Simulation summary

1. wurtzite aluminum nitride (P6_3mc), V_N-H_i associate, charge +1, spin 1/2, about C1 symmetry, nucleus: Al with 1 H at 1.79 Å and 3 N at 1.84 to 1.85 Å, 3.43 Å from the atom with the most spin: PBEsol on HSE06 geometries (remark: this charge is never the stable one) quadrupole coupling eQVzz/h of ²⁷Al 18.4 MHz, net spin on the atom (in its Voronoi cell) 0.019 electrons
2. a-InGaZnO (In:Ga:Zn = 10:1:1), O atom (bonded to 2 In, 1 Ga and 1 Zn; 3.90 Å from the defect) at interstitial H (charge +1; as a hydroxyl; nearest metals In at 2.5 Å, In at 2.6 Å, In at 2.7 Å, In at 2.9 Å and In at 3.1 Å): HSE06 on r2SCAN geometries (remark: such values missed their lab check; a learned potential made the glass; includes a lasting rearrangement of the glass) quadrupole coupling C_Q of ¹⁷O 2.76 MHz
3. a-InGaZnO (In:Ga:Zn = 3:1:1), O atom (bonded to 1 In and 2 Ga at 1.86 to 2.15 Å), undefected host, quenched structure no. 1: LAK on r2SCAN geometries (remark: such values missed their lab check; a learned potential made the glass) quadrupole coupling C_Q of ¹⁷O 5.56 MHz
4. polar orthorhombic (Pca21) ZrO2 with Ti on 6.25% of the cation sites, cell relaxed to zero stress, single Zr30Ti2O64 SQS, all units switched together through Pbcm, oxygen penetrating the cation planes: r2SCAN meta-GGA (remark: the same calculation in r2SCAN+rVV10 missed its lab check; real films switch at far lower fields) intrinsic coercive field from the path's steepest slope (forward) 13.4 MV/cm, intrinsic coercive field from the path's steepest slope (backward) 13.3 MV/cm
5. unsupported w-ZnO(11-20) film (P6_3mc, 10 cation layers), 1 O_ads (peroxide)/29 Å² on each face: r2SCAN+rVV10 (remark: the same calculation in HSE06 missed its lab check; the k-mesh can miss a band edge) ionisation energy (from the bulk band edge, mean of both faces) 6.68 eV
6. H-covered Ge(100) at 6.3 H atoms/nm², starting from the clean p(2×2) buckled-dimer surface, reaction 1/2 H2(g) → H(surface), 1.28 nm² surface cell: RPA@PBEsol//r2SCAN+rVV10 (remark: r2SCAN+rVV10 missed its lab check on metals) mean reaction energy (from zero up to this coverage) -0.56 eV
7. Cl abstraction from Cp2ScCl* by Al(CH3)2* yielding Cp2Sc* and Al(CH3)2Cl* on the Al/Sc termination of Al3Sc(111): optB88-vdW//rev-vdW-DF2 (remark: the same calculation in rev-vdW-DF2 missed its lab check; the saddle is only one stage's, and another may be higher; DFT didn't follow the whole path) activation barrier from the separately adsorbed reactants 0.50 eV
8. amorphous InGaO_x (In/Ga = 3/1), In atom (bonded to 6 O at 2.07 to 2.41 Å), undefected host, quenched structure no. 4: r2SCAN meta-GGA (remark: such values missed their lab check, which had only other elements; a learned potential made the glass) quadrupole coupling C_Q of ¹¹⁵In -168 MHz, field-gradient asymmetry η 0.71
9. gas-phase reaction H2O + cyclo[OSiH2OSiH2] → HOSiH2OSiH2OH, second reactant: a molecular model of a siloxane ring of two Si; surface modeled: silica: ωB97X-D3(BJ) H-O distance (reacting bond in the first reactant) 0.96 Å, H-O Mayer bond order (reacting bond in the first reactant) 1.00, Si-O distance (reacting bond in the second reactant) 1.68 Å, Si-O Mayer bond order (reacting bond in the second reactant) 1.06, Hirshfeld charge on the Si at the reaction site in the second reactant 0.5 e
10. 4H-SiC(000-1), otherwise H-terminated, reaction SiH2Cl2(g) → SiH2Cl* + Cl* (dissociative adsorption) at two neighbouring top atoms (bare C and bare C), 0.98 nm² surface cell: RPBE//r2SCAN+rVV10 (remark: not checked against measurements) reaction energy (from the separated reactants to the product) -1.76 eV
11. OH-terminated α-cristobalite SiO2(101), 4.9 single SiOH/nm², reaction O-SiMe3* + H2O → O-H* + SiMe3(OH) (inhibitor's displacement; following O-H* + SiMe3(NMe2) → O-SiMe3* + HNMe2; the grafted Si is bonded to one O of the surface), 1.63 nm² surface cell: r2SCAN+rVV10 zero-point correction to the activation barrier (from the adsorbed state) -0.03 eV, zero-point correction to the transition-state energy (relative to the separated reactants) 0.08 eV, zero-point correction to the adsorption energy before reaction 0.12 eV, zero-point correction to the reaction energy (from the separated reactants to the separated products) 0.03 eV
12. amorphous Al2O3 on amorphous SiO2, model's 4 O atoms bonded to two Al in the amorphous Al2O3 in a stack: PBEsol on HSE06 geometries (remark: atoms' shifts narrowly missed their lab check; one small model of the interface) mean initial-state O 1s binding-energy shift (relative to the mean line inside the amorphous Al2O3) -0.87 eV, lowest initial-state O 1s binding-energy shift (relative to the mean line inside the amorphous Al2O3) -1.10 eV, highest initial-state O 1s binding-energy shift (relative to the mean line inside the amorphous Al2O3) -0.59 eV
13. NH3* dissociation to NH2* and H* on the PhEt-covered Mo(110) surface (1.7 PhEt/nm²), 1.75 nm² cell, PhEt: ethylbenzene: harmonic transition-state theory on optB88-vdW//rev-vdW-DF2 (remark: the same calculation in rev-vdW-DF2 missed its lab check on clean surfaces' barriers; the search may have missed a lower arrangement of the layer) log10 of the forward rate constant in s⁻¹ (200 °C) 6.2, log10 of the forward rate constant in s⁻¹ (300 °C) 7.2, log10 of the forward rate constant in s⁻¹ (400 °C) 8.0, log10 of the backward rate constant in s⁻¹ (300 °C, per site at unit coverages) -1.3
14. InN (P63mc), threading mixed (a+c) dislocation, Burgers vector 1/3⟨11-23⟩, line along [0001], glide plane (1-100), core structure: 5/7 ring, dipole array with cores 21 Å apart: LAK on r2SCAN geometries (remark: the same calculation in r2SCAN missed its lab check; the cell has little or no gap, so it may not be converged; the lowest core is split in two, so its energy depends on the cell; the structures' cores lie at unlike spacings) core energy above that of the lowest structure in r2SCAN 0.222 eV/Å
15. Li–Ti pair (neutral atoms, isolated), lowest state found, a positive value means Ti is the positive end of the dipole: scalar-relativistic r2SCAN dipole moment (0.7 Å apart) 3.12 D, dipole moment (0.8 Å apart) 3.13 D, dipole moment (0.9 Å apart) 2.90 D, dipole moment (1 Å apart) 2.51 D, dipole moment (1.1 Å apart) 2.16 D, dipole moment (1.2 Å apart) 1.56 D
16. Si22C22O33H66 supercell representing low-k OSG (SiCOH) with one terminal methyl per Si, reaction Si-CH3 + NH3 → Si-NH2 + CH4 of one molecule with one Si-CH3 bond, one bond chosen as representative, 1.84 Å long, coordination 3 O + 1 C at the attacked Si and 3 H + 1 Si at the leaving C, angles to the bond at that C 109°, 111°, 113°: transition-state theory on r2SCAN+rVV10 (remark: not checked against measurements; the glass is a bond-switching model; other bonds change too; may be several orders of magnitude too high; includes the molecule's move from another atom, where it may react more easily; no tunnelling or back reaction) log10 of the rate constant in s⁻¹ (once the molecule is beside the bond, 25 °C) -15.4
17. Ba2TiO4 in the Ruddlesden-Popper structure, -2% biaxially strained (001) film, I4/mmm structure, axes as in the high-symmetry RP parent cell, a ≤ b: DFT-LDA (remark: the same calculation in PBEsol on the r2SCAN+rVV10 structure missed its lab check) optical permittivity along a 5.45, optical permittivity along b 5.45, optical permittivity along c 5.02
18. N/m-HfO2(001) (bare surface), adsorbate surface density 0.95 × 10¹⁸ m⁻²: r2SCAN+rVV10 (remark: the surface is metastable, as it has a lower form; a bond of the surface opens) net Bader charge on the adsorbate -0.54 e, vacuum level shift on adsorption 0.02 eV, magnitude of the adsorbate's Hirshfeld spin moment 0.65 μB
19. a-InGaZnO (In:Ga:Zn = 4:2:3), O atom (bonded to 4 In; to 3 In and 1 Zn without the defect; 3.71 Å from the defect) at an O vacancy holding one H (charge +1; as H on metal; the missing O was bonded to 2 In and 2 Ga; nearest metals Ga at 1.8 Å, Ga at 2.1 Å, In at 2.5 Å, In at 2.5 Å and Zn at 3.2 Å): HSE06 on r2SCAN geometries (remark: such values missed their lab check; a learned potential made the glass) quadrupole coupling C_Q of ¹⁷O -2.65 MHz
20. gas-phase dissociative electron attachment e⁻ + Hf(MeCp)(NMe2)2 → Hf(MeCp)(NMe2) + NMe2⁻: r2SCAN-D4//ωB97X-D3(BJ) (remark: not checked against measurements; a ground state's spin is unsure) thermochemical threshold energy at 0 K 3.50 eV
21. amorphous InGaO_x (In/Ga = 1/1), O atom (bonded to 1 In and 2 Ga; 3.72 Å from the defect) at an O vacancy holding two H (charge 0; as two H on metals; the missing O was bonded to 2 In and 1 Ga; nearest metals Ga at 1.9 Å, In at 2.1 Å, In at 2.2 Å, Ga at 3.6 Å and In at 3.7 Å): r2SCAN meta-GGA (remark: not checked against measurements; a learned potential made the glass; with the core hole its sign may differ) initial-state O 1s binding-energy shift (relative to its element's mean in the defect-free film) -0.14 eV, initial-state O 1s binding-energy shift (relative to the same atom without the defect) -0.05 eV
22. wurtzite Zn0.67Mg0.33O with Sn on 2.08% of the cation sites and compensating vacancies on 2.08% of the cation sites, stress-free, one quasi-random Zn30Mg16SnO48 cell, single domain: DFT (PBEsol) (remark: not checked against measurements; linear only in small strains) piezoelectric constant e31 -0.54 C/m², piezoelectric constant e15 -0.42 C/m², piezoelectric constant e31,f of a clamped film -2.00 C/m²
23. water attack on cluster-modeled SiO2 (SiF3-OSi(OH)2F) with Si-O bond rupture in aqueous solution, 3 additional explicit water molecules, pure water, associative mechanism: LC-ωPBE-D3(BJ)/SMD//B3LYP-D4 (remark: this method missed its lab check) Gibbs energy of the reactant complex relative to the separated reactants (25 °C) 12.0 kJ/mol, Gibbs energy of the first transition state relative to the separated reactants (Si-O forms, 25 °C) 18.9 kJ/mol, Gibbs energy of the first intermediate relative to the separated reactants (adduct, 25 °C) -4.7 kJ/mol, Gibbs energy of the second transition state relative to the separated reactants (H transfer, 25 °C) -0.8 kJ/mol, Gibbs energy of the second intermediate relative to the separated reactants (adduct, 25 °C) -1.0 kJ/mol, Gibbs energy of the third intermediate relative to the separated reactants (adduct, 25 °C) 19.9 kJ/mol
24. Zn–In pair (neutral atoms, isolated), lowest state found, classical two-body scattering using the repulsive portion of V(R), COM collision energy: scalar-relativistic r2SCAN (remark: not checked against measurements) momentum-transfer cross section (at 100 eV) 4.43 Å², momentum-transfer cross section (at 300 eV) 2.84 Å², momentum-transfer cross section (at 1000 eV) 1.54 Å², momentum-transfer cross section (at 3000 eV) 0.816 Å²